DFT results

TaNi2B4 in Immm was studied in rVV10, where its density of electronic states g(E) within roughly 0.2 eV on either side of the Fermi level equals 0.392 states/eV per atom.
MgZnZr2Bi2 in Imma was studied in DFT (PBEsol), where its V/N equals 23.0 Å^3/atom.
Ru4Zn2SnGe in P4/mmm was studied in DFT (r2SCAN), where its E_f equals -0.10 eV atom⁻¹.
Within DFT (r2SCAN), GaSiP in R3m is found to have an elastic constant C33 of 205.7 GPa, an elastic constant C44 of 51.68 GPa, a Voigt-Reuss-Hill Poisson ratio ν_VRH of 0.222, a hardness (Vickers, empirical estimate) of 9.243 GPa, a longitudinal wave velocity of the polycrystalline aggregate of 6.963 km s⁻¹ and a polycrystalline shear wave velocity of 4.162 km s⁻¹.
Within DFT (LDA), TaNb2Au6Ga3 in Cmmm is found to have a density of electronic states g(E) within roughly 0.4 eV on either side of the Fermi level of 0.532 states/eV per atom.
HfPtSi in Pnma was studied in DFT (r2SCAN), where its bulk modulus B0 equals 208 GPa.
Within DFT (PBEsol), CaLu2O4 in Fd-3m is found to have a minimum optical phonon frequency ω_min at the Γ point (imaginary modes negative) of 70.79 cm-1, an average electronic part of the relative permittivity of 3.910, a mean κ_lat (T = 300 K) of 13.57 W/(m·K), a κl,avg (300 K, no isotope scattering) of 13.59 W/(m·K), a direction-averaged n(0) of 1.977 and an extraordinary minus ordinary refractive index of 0.000.
Within PET-OMat-S (machine-learned potential), ZrMoZn4 in F-43m (biaxially strained by -0.5% in the (111) plane) (remark: without LO-TO splitting) is found to have a highest optical phonon frequency at Γ of 315 cm-1.
Within DFT (PBEsol), Sr2CuInO3Te in P4/nmm is found to have a V/N of 17.6 Å^3/atom.
Zr2O in Pnnm was studied in r2SCAN+SOC, where its density of electronic states g(E) within roughly 0.2 eV on either side of the Fermi level equals 0.402 states/eV per atom.
AlN in F-43m (+3% biaxial strain in the (001) plane) was studied in DFT (r2SCAN), where its calculated band-gap energy equals 3.59 eV. When unstrained AlN (zincblende, F-43m) is measured, the band gap is 5.4 eV (indirect).
Within hybrid DFT (HSE06), BaBiAsO6 in P312 is found to have a calculated band-gap energy of 3.19 eV.
Within DFT (r2SCAN), theta-Al2Cu is found to have an E_f of -0.16 eV atom⁻¹. In the lab, Al2Cu (I4/mcm) shows a formation enthalpy of -9.75 kcal/mol, or -0.141 eV/atom (298 K).
BaFeTeO6 in P312 was studied in DFT (PBEsol) (remark: doubtful), where its minimum optical phonon frequency ω_min at the Γ point (imaginary modes negative) equals 90.78 cm-1.
Within hybrid DFT (HSE06), PrIrPt in Imma (ε_[100] = -1%, uniaxial) is found to have a magnetization M of 0.69 Bohr magnetons per atom.
Within DFT (LDA), Pb3Si5 in I-42m is found to have a density of electronic states g(E) within roughly 0.2 eV on either side of the Fermi level of 0.050 states/eV per atom, an isotropic shear modulus μ (Hill approximation) of 34.44 GPa, a modulus of elasticity (Hill average) of 86.29 GPa, an elastic constant C11 of 90.77 GPa, an elastic constant C12 of 41.40 GPa and an elastic constant C13 of 42.28 GPa.
PNO in P-4 was studied in DFT (PBEsol) (remark: without LO-TO splitting), where its highest optical phonon frequency at Γ equals 1257 cm-1.
Rh2In3 in P-3m1 (16 GPa) was studied in DFT (r2SCAN), where its density of electronic states g(E) within roughly 0.2 eV on either side of the Fermi level equals 0.553 states/eV per atom.
Within SevenNet-l3i5 (machine-learned potential), IrIn2 in P4/mmm (remark: doubtful: it relaxed to a cell whose proportions differ from the given one's by over 8%) is found to have a minimum optical phonon frequency ω_min at the Γ point (imaginary modes negative) of 77.16 cm-1.
PdNiO2 in R-3m (+1% biaxial strain in the (0001) plane) was studied in hybrid DFT (HSE06), where its density of electronic states g(E) within roughly 0.2 eV on either side of the Fermi level equals 0.464 states/eV per atom, its mean carrier speed at the Fermi energy equals 3.791 10⁵ m/s, its E_strained − E_unstrained equals 2.155 meV per atom and its average in-plane normal stress (+ tensile, − compressive) equals 3.196 GPa.
ScNb2B6 in P6/mmm was studied in hybrid DFT (HSE06) (remark: doubtful: it includes the strain energy of another functional's geometry), where its E_f equals -0.94 eV atom⁻¹.
Within PET-OMAD-S (machine-learned potential), SrCaPt3Zn in R3m is found to have a minimum optical phonon frequency ω_min at the Γ point (imaginary modes negative) of 78.22 cm-1.
Mg2ScPd2 in C2/m (ε_[001] = -0.8%, uniaxial) was studied in MS-B86bl, where its density of electronic states g(E) within roughly 0.2 eV on either side of the Fermi level equals 0.487 states/eV per atom, its E_strained − E_unstrained equals 0.397 meV per atom and its uniaxial stress σ (positive in tension) equals -0.307 GPa.
CdNbAu2 in P4/mmm was studied in DFT (PBEsol), where its V/N equals 17.6 Å^3/atom.